Computed values

Crystal	Symmetry	System	Theory	Remark	Result
SrZn2F6	P-31m, #162	neutral vacancy on the zinc sublattice, 27-atom cell	r²SCAN	-	mean outward shift of the defect site's first shell of neighbours 0.242 Å; largest shift of a host atom 0.269 Å
Hf2MoPd	Fm-3m, #225	(1 1 0) surface, 4.6 Å film	r²SCAN	-	mean distance to the nearest neighbour 2.685 Å; distance between the film's outermost nuclei 2.178 Å; shortest distance between two atoms 2.670 Å
Zr2TiSnTe8	P2/m, #10	arsenic replacing tellurium (next to 1 Sn, 1 Ti and 1 Zr), 1 in 16	r2SCAN+D3(BJ)	-	density of states within about 0.4 eV of the Fermi level 0.423 states/eV per atom
AlB2-type niobium diboride	-	sulfur replacing boron, 1 in 16	rVV10	-	density of states within about 0.4 eV of the Fermi level 0.418 states/eV per atom
β-magnesium molybdate	C2/m, #12	zinc replacing magnesium (site 2 of 2), 1 in 4	EV93	-	median energy of the optical transitions 7.250 eV
TaRu3Al2	P4/mmm, #123	hafnium replacing tantalum, 1 in 4	optB88-vdW	-	density of states within about 0.4 eV of the Fermi level 0.447 states/eV per atom
CaYSn2	P4/mmm	La substituting for Y, 25% La	AM05	-	density of states within about 0.4 eV of the Fermi level 0.612 states/eV per atom
MgCdTe2	P1, #1	silver replacing cadmium (site 1 of 2), 1 in 8	HSE06	doubtful: it includes the strain energy of another functional's geometry	substitution energy 2.0 eV
W2IrRh	P4/mmm, #123	(1 1 0) surface, 7.7 Å film	r2SCAN+SOC	doubtful: it includes the strain energy of another functional's geometry	surface energy 3.5 J/m2
Ru3CuAl6	C2, #5	manganese replacing copper, 1 in 4	HISS	-	density of states within about 0.4 eV of the Fermi level 0.211 states/eV per atom
Nb4SnAuC2	C2/m, #12	-	PET-OMat-S (machine-learned potential)	-	volume 16 Å³/atom
Sr8BiSb2AsBr4	Pm	-	r²SCAN	-	volume 36 Å³/atom